Calculated properties

| Formula | System | Method | Remark | Result |
|---|---|---|---|---|
| HfO2/SiO2 on Si0.75Ge0.25(001) pseudomorphically strained to Si | Si atom (bonded to 1 O at 1.66 Å and 3 Si at 2.38 to 2.47 Å; 2.0 Å from the defect's centre; 0.4 Å into the Si0.75Ge0.25 from the Si0.75Ge0.25/SiO2 interface at the channel's upper face) at an O vacancy with added F (charge -1; 0.6 Å into the amorphous SiO2 from the Si0.75Ge0.25/SiO2 interface at the channel's upper face) in a stack | PBEsol ΔSCF on HSE06 geometries | atoms' shifts narrowly missed their lab check; one small model of the interface; the alloy is an ordered stand-in; the frozen core made Si's shifts 12% too large in test molecules | Si 2p CLS vs. the mean BE in the defect-free Si0.75Ge0.25 interior 0.54 eV; initial-state contribution to the Si 2p core-level shift relative to the mean line position inside defect-free Si0.75Ge0.25 0.23 eV; screening part of ΔBE(Si 2p) vs. avg. BE inside defect-free Si0.75Ge0.25 0.31 eV |
| nitrided SiO2 on the 4H-SiC{0001} faces | Si atom (bonded to 1 F at 1.60 Å and 3 C at 1.88 Å; bonded to the added F; 0.8 Å into the 4H-SiC from the interface at the Si face (0001) of 4H-SiC) at a Si dangling bond (backed by three C) with added F (charge 0; at the interface at the Si face (0001) of 4H-SiC) in a stack | HSE06 ΔSCF | atoms' shifts narrowly missed their lab check; one small model of the interface; the frozen core made Si's shifts 12% too large in test molecules | defect-induced shift in the Si 2p binding energy of the same atom 0.90 eV |
| HfO2 on Si(001) with an interfacial SiO2 layer | added Si atom (bonded to 4 O at 1.61 to 1.66 Å; 1.9 Å into the amorphous HfO2 from the SiO2/HfO2 interface nearest the channel's lower face) at Si on Hf's site (charge 0; 1.9 Å into the amorphous HfO2 from the SiO2/HfO2 interface nearest the channel's lower face) in a stack | PBEsol ΔSCF on HSE06 geometries | atoms' shifts narrowly missed their lab check; one small model of the interface; includes a wider rearrangement of the stack; a final state kept from drawing electrons into an empty level; the frozen core made Si's shifts 12% too large in test molecules; includes this model's interface dipole | BE(Si 2p) − mean BE(Si 2p inside defect-free Si) 3.23 eV; ΔE_init(Si 2p) relative to the mean binding energy inside the defect-free Si 1.48 eV; Si 2p final-state shift, referenced to the mean peak position in the interior of the pristine Si 1.75 eV |
| SiO2 on Si(110) | Si atom (bonded to 4 Si at 2.34 to 2.37 Å; 3.8 Å from the defect's centre; 6.5 Å into the Si from the other interface) at a Si vacancy (charge 0; 8.6 Å into the Si from the interface) in a stack | HSE06 ΔSCF | atoms' shifts narrowly missed their lab check; one small model of the interface; the frozen core made Si's shifts 12% too large in test molecules | BE(Si 2p) − mean BE(Si 2p inside defect-free Si) -0.09 eV |